Computed values

C<sub>4</sub>H<sub>4</sub>N<sub>4</sub>O<sub>2</sub>Zn [P2<sub>1</sub>/c] | r2SCAN+rVV10 shifted to the HSE06 gap | refractive index at 589 nm (at 37° from a): 1.63 | refractive index at 589 nm (along b): 1.71 | refractive index at 589 nm (at 47° from c): 1.76